Computed values

Within r2SCAN, Ga2Zn4Y in Cmmm is found to have a reflectance (450 nm) of 60 %, a reflectance (550 nm) of 63 %, a reflectance (633 nm) of 61 % and a reflectance (650 nm) of 60 %.